Calculated properties

## O-site N complexed with added H near the boundary between amorphous Al2O3 and the (001) face of bixbyite In2O3, 2.5 Å into the bixbyite In2O3 from interface 1
HSE results
remark: one site in one model; the passivant doesn't stay bonded at the defect; includes a wider rearrangement of the stack; an unsure charge correction; its depth differs with its charge; this method missed its lab check
ε(+6/+5) above EV of bixbyite In2O3: 1.30 eV
ε(+5/0) above EV of bixbyite In2O3: 1.69 eV